Calculated properties

With HSE06 hybrid DFT, we obtain for Ca_Ga in gallium nitride (GaN) (charge 0, spin 1/2, about Cs symmetry, nucleus: Ga with 4 N at 1.93 to 1.95 Å, 4.67 Å from the atom with the most spin, mean of 2 alike) (remark: the isotropic part lacks core polarization) an isotropic hyperfine parameter a(⁶⁹Ga) of -6.09 MHz and a b(⁶⁹Ga) (axial hf term, A∥ = a + 2b) of 3.02 MHz.